Computed values

SnSSe, sheet, on the lattice of TiSSe
functional: LDA
remark: doubtful
VBM depth below vacuum: 4.88 eV

TiSSe, two-dimensional (2D) nanosheet, with the lattice vectors of SnSSe
functional: HSEsol
remark: doubtful
VBM depth below vacuum: 6.17 eV

GeSe, sheet, +1.5% biaxial strain in its plane
functional: PBE
VBM depth below vacuum: 4.78 eV

WMoO6, two-dimensional (2D) nanosheet, +1.5% in-plane biaxial strain
functional: r2SCAN
remark: doubtful
VBM depth below vacuum: 8.24 eV

Hf2PtS5Se, sheet, +2% uniaxial strain in its plane, at right angles to a shortest lattice vector
functional: PBE
remark: doubtful
VBM depth below vacuum: 5.91 eV

SnGeSeTe, two-dimensional (2D) nanosheet
functional: PBE
remark: doubtful
VBM depth below vacuum: 3.88 eV

ZrSSe, sheet
functional: PBEsol
remark: doubtful
VBM depth below vacuum: 5.75 eV

W2S3Se, two-dimensional (2D) nanosheet, uniaxial strain of +4% parallel to the shortest primitive vector, no Poisson relaxation
functional: LDA
remark: doubtful
VBM depth below vacuum: 5.37 eV